LDA predicts that B1 In1 P2 (space group P$\bar{6}$m2) has an average band velocity magnitude at E$_{F}$ of 3.124 10⁵ m/s.

PBE+D3(BJ) predicts that Se4 Sn1 V1 (space group P2/m) has a density of electronic states g(E) within roughly 0.4 eV on either side of the Fermi level of 0.545 states/eV per atom and a highest spin moment of any atom of 0.968 Bohr magnetons.

GGA-PBEsol predicts that Ca (space group Im-3m) has a density of electronic states g(E) within roughly 0.2 eV on either side of the Fermi level of 1.548 states/eV per atom, an average band velocity magnitude at E$_{F}$ of 2.966 10⁵ m/s and a total-energy difference E − E_I4/mmm of 1.05 meV per atom.

SevenNet-l3i5 (machine-learned potential) gives HfNbTi2O8 (space group Cm) a wavenumber of the lowest-lying optical phonon at the Brillouin zone centre (negative if imaginary) of 84.89 cm^-1.

GFN1-xTB (tight binding) gives GaAl3As3Sb (space group R3m) a volume of 23.2 Å³ per atom.

PBE+D3(BJ) gives NbWS4 (space group Cm) (+1.6% uniaxial strain along [001]) a density of electronic states g(E) within roughly 0.2 eV on either side of the Fermi level of 0.446 states/eV per atom, a strain energy per atom of 2.511 meV per atom and an axial stress under uniaxial loading (tensile positive) of 3.148 GPa.

GGA-PBE predicts that L12 TiRh$_{3}$ has a density of electronic states g(E) within roughly 0.2 eV on either side of the Fermi level of 0.867 states/eV per atom and an average band velocity magnitude at E$_{F}$ of 4.199 10⁵ m/s.

GGA-PBEsol gives ScTaPd6 (space group P4/mmm) (+3% uniaxial strain along [110]) a computed band gap of 0.00 eV.

GGA-PBE gives Pb3 S1 Se3 Zn1 (space group R3m) (remark: without LO-TO splitting) a top zone-centre optical mode of 284 cm^-1.

LDA gives MnFe (space group Pm-3m) a crystal density of 8.928 g/cm³, an avg. NN distance r$_{NN}$ of 2.374 Å, a cell length a of 2.742 Å and an average distance from the Mn site to its 8 nearest neighbors of 2.374 Å.

GGA-PBE predicts that 2H-SiC (space group P6$_{3}$mc) (B4-type starting model) has a computed band gap of 2.30 eV. In experiments on it, the band gap is 3.2 eV (2H).

PBE+D3(BJ) predicts that Ta2WMoS8 (space group Pmm2) has a density of electronic states g(E) within roughly 0.4 eV on either side of the Fermi level of 0.415 states/eV per atom.

GGA-PBE predicts that Nb1 O6 Ru1 Sr2 (space group P4/mbm) has a magnetization M of 0.11 Bohr magnetons per atom.

AM05 predicts that Cd1 Mg2 O4 Zn1 (space group Pm) (biaxially strained by +0.8% in the (001) plane) has a computed direct band gap of 1.267 eV.

LAK predicts that diamond-cubic Ge (space group Fd-3m) has a Poisson's ratio from the Hill-averaged bulk and shear moduli of 0.173, a hardness (Vickers, empirical estimate) of 7.951 GPa, a longitudinal sound velocity v$_{l}$ (polycrystalline) of 5.181 km/s, a shear sound speed (polycrystalline) of 3.256 km/s and a Debye temperature from elastic constants of 368.6 K. As measured, it has a Poisson's ratio of 0.278 (close to -s12/s11, cube-axis value), a Knoop hardness of 780 kgf/mm², or 7.65 GPa (diamond, 300 K), a longitudinal speed of sound of 5.41 km/s, a transverse speed of sound of 3.18 km/s (298 K, quasi-isotropic) and a Debye temperature of 366 K (cubic, 300 K).

GFN1-xTB (tight binding) gives zinc-blende BeSe (space group F-43m) (-1% uniaxial strain along [110]) a strain energy per atom of 0.920 meV per atom and an axial stress under uniaxial loading (tensile positive) of -1.761 GPa.